Calculated properties

Q: What does RPBE give for the bcc Mo(110) / Mo-terminated A15 Mo3Si(001) junction (listed from the bottom up, matched at 20:6 surface cells, strained by up to 2%, each crystal's close-packed rows turned from the last one's by 10°) (remark: the same calculation in r2SCAN missed its lab check; an idealized interface)?
A: The interfacial work of adhesion, Mo3Si overlayer on Mo is 4.12 J/m^2.

Task: estimate the rev-vdW-DF2 result for the reaction AlHCl2* → AlHCl* + Cl* on Al/Ir-terminated IrAl(110).
Answer: Al-Cl bond length in the transition state (breaking bond) 2.75 Å, ν‡ (magnitude of the imaginary frequency, fixed slab) 102 1/cm, q_Bader(ads) at the TS 0.35 e and change in forward activation energy on including zero-point energy -0.01 eV

Task: estimate the RPBE on rescaled PBEsol geometries result for decohesion at a (0001) layer of tellurium atoms substituting for cobalt in Co in P6_3/mmc (4.78 Te per nm² or 1 per 4 primitive cells of the plane, neutral cell, cut between atomic planes 1.98 Å apart) (remark: not checked against measurements).
Answer: change in unrelaxed cleavage energy per Te atom with respect to the pristine crystal -1.77 eV, maximum traction under rigid separation (estimated at the PBEsol peak-traction opening) 20.7 GPa and relative change in peak traction with respect to the pure crystal, estimated at the PBEsol peak opening -28.5 %

Q: What does RPBE//rev-vdW-DF2 give for the reaction BHN(C(CH3)(NCH3))(CH3)* → BN(C(CH3)(NCH3))(CH3)* + H* on Ru(0001)?
A: The ETS − EIS, with the adsorbed reactant as initial state is 0.23 eV.

Task: estimate the LC-ωPBE-D3(BJ)/SMD//B3LYP-D4 result for the aqueous cleavage of the Si-O bond of Si(OSiH3)2(SiH3)-OSiH3 (a cluster model of silicon's native oxide) by HF (3 further explicit waters, etchant at 1 mol/L, associative path) (remark: this method missed its lab check; the change with temperature is unreliable).
Answer: log₁₀(k_TST/s⁻¹) per bond (80 °C, [etchant] = 1 M) 2.2

Task: estimate the HSE06 ΔSCF on r2SCAN geometries result for an O_i-Si_N pair in β-Si3N4 (charge -1, on the N site with 3 Si at 1.73 to 1.74 Å, atom: O with 2 Si at 1.64 to 1.81 Å, part of the defect) (remark: such values missed their lab check).
Answer: O 1s core-level binding energy shift relative to substitutional O on the N site in charge state +1 -4.81 eV

Task: estimate the LAK on r2SCAN geometries result for a Zn atom (bonded to 4 O at 1.93 to 2.11 Å) in low-density non-crystalline InGaZnO4 (mass density 5.53 g/cm³) (defect-free, quenched sample 6) (remark: such values missed their lab check; a learned potential made the glass).
Answer: zinc-67 quadrupolar coupling C_Q 26.1 MHz

Q: What does DD-r2SCAN give for the S_O defect in monoclinic HfO2 (on the O site with 3 Hf neighbours at a mean 2.08 Å, net spin 1 μB at charge +1 and 0 μB at charge 0) (remark: it has rearranged away from the named sites; one charge is never the lowest (negative U); the host also self-traps holes; such values missed their lab check)?
A: The vertical luminescence energy for valence-band hole capture, initial defect charge 0 is 0.87 eV and the E_abs for hole photoemission to the valence band from q = +1 (vertical) is 3.45 eV.

Task: estimate the DFT (LDA) result for the perovskite modification of KNbO3 ((001) film at 0% biaxial strain, space group R3m, pseudocubic axes a ≤ b, single domain at 0 K and fixed strain) (remark: the same calculation in r2SCAN+rVV10 missed its lab check; seems to include a switch that may be irreversible; the cell is polar, so this may be a frozen ferroelectric's response; r2SCAN+rVV10 missed a lab check of how strain shifts anatase's soft mode).
Answer: field-induced polarization perpendicular to the film at 1 MV/cm, for the softer field polarity 41.89 μC/cm² and out-of-plane energy storage density at 1 MV/cm (softer polarity) 2.38 J/cm³

Q: What does ωB97X-D3(BJ) give for gaseous InMe(Me-amd)⁺ (singlet, cation of: (N,N'-dimethylacetamidinato)(methyl)indium)?
A: The zero point energy (ZPE) is 4.592 eV.

Task: estimate the r2SCAN on HSE06 geometries result for the W_i defect in 4H-SiC in P6_3mc (4H polytype, charge +1, spin 1/2, about C3v symmetry, nucleus: C with 4 Si at 1.82 to 2.05 Å and 1 W at 2.19 Å, 2.19 Å from the atom with the most spin, mean of 3 alike) (remark: in a test radical the isotropic part was over 25% off the all-electron value).
Answer: ¹³C Fermi contact term a 5.16 MHz and ¹³C anisotropic hyperfine parameter b (A∥ = a + 2b) 5.60 MHz

Task: estimate the transition-state theory on CCSD(T)//PBE0-D3(BJ) result for the gas-phase reaction Ta(iBu)Cl4 → TaHCl4 + Me2C=CH2 (remark: not checked against measurements; the saddle lies below the separated products).
Answer: log10 k_uni (s⁻¹) in the high-pressure limit at 200 °C 3.0, log10 k_uni (s⁻¹) in the high-pressure limit at 300 °C 4.8 and log10 k_uni (s⁻¹) in the high-pressure limit at 400 °C 6.0

Q: What does ωB97M(2) with measured sublimation enthalpies and rev-vdW-DF2's formation energy of the solid give for the reaction Co(iPr-amd)2(g) + 2 SiH3N(CH3)2(g) → CoSi2(s) + 2 HN(CH3)2(g) + 2 CH3CCH(g) + 4 CH3CN(g) + C2H4(g) + 7 H2(g) (iPr-amd: N,N'-diisopropylacetamidinate) (remark: the same calculation in ωB97M-V missed its lab check)?
A: The heat of reaction at 298 K (ΔH) is 8.09 eV.

Q: What does RPBE on rescaled rev-vdW-DF2 geometries give for Cl substituting for one Si atom at a depth of 1.5 Å in Si-terminated IrSi(011) (axes b < a < c) (remark: the same calculation in rev-vdW-DF2 missed its lab check on pure metals; metastable, as the impurity lies over 1 eV lower away from the site)?
A: The Cl_Si defect formation energy with chemical potentials fixed by gas-phase HCl minus ½ H2 for Cl and the elemental solid for Si is 4.60 eV.

Q: What does harmonic transition-state theory on r2SCAN+rVV10//rev-vdW-DF2 give for *SiClI3 → *SiClI2 + *I on the Co/Si-terminated CoSi(100) facet (remark: the same calculation in rev-vdW-DF2 missed its lab check on barriers; an adsorbate has partly split; the slab's lower magnetic state isn't used)?
A: The decadic logarithm of the forward rate coefficient in s⁻¹ at 200 °C is 11.9, the decadic logarithm of the forward rate coefficient in s⁻¹ at 300 °C is 11.9 and the decadic logarithm of the forward rate coefficient in s⁻¹ at 400 °C is 12.0.

Task: estimate the scalar-relativistic r2SCAN result for an isolated Ca⁰–Sb⁰ atom pair (lowest electronic state found, the interaction energy over the bare nuclei's repulsion) (remark: not checked against measurements).
Answer: interatomic screening function at 0.6 Å separation 0.0419, interatomic screening function at 0.7 Å separation 0.0288, interatomic screening function at 0.8 Å separation 0.0206, interatomic screening function at 0.9 Å separation 0.0153, interatomic screening function at 1 Å separation 0.0116 and interatomic screening function at 1.1 Å separation 0.00874